First-principles data

Compound	Space group	System	Theory	Remark	Result
CoCrO4	Cmcm	-	r2SCAN	-	maximum atom-resolved spin moment 2.544 μ_B
W2Mo2STe7	P1	neutral native Mo interstitial, 24-atom cell, from the pure elements	r²SCAN+rVV10	-	defect formation enthalpy ΔHf 3.09 eV
ilmenite NiTiO3	R-3	Mo-on-Ni substitution, 1 in 8	r²SCAN+rVV10	not the ground state	total spin moment per cell 16 μ_B
Mn2GeBr6	C2/m	sheet, 1 layer	HISS	-	CBM depth below vacuum 3.04 eV
Mg2Cd3S4Se	Imm2	P-on-S substitution (site 2 of 4), 1 in 20	r2SCAN	-	total spin moment per cell 1 μ_B; maximum atom-resolved spin moment 0.400 μ_B
Ca2AgO6At	R3	neutral antisite At on the Ag sublattice, 40-atom cell	r2SCAN	-	average outward relaxation of the first-neighbor shell around the defect -0.165 Å; maximum change in position of a host atom 0.444 Å
GaAl2B2N5(010)	Imm2	7.1 Å film	HSE06	-	CBM depth below vacuum 1.89 eV
Co6SiGe2	P-62m	-	LDA	-	D(E) averaged from about 0.4 eV below to about 0.4 eV above EF 1.346 states/eV per atom; DOS spin polarization near EF -48.57 %; maximum atom-resolved spin moment 0.864 μ_B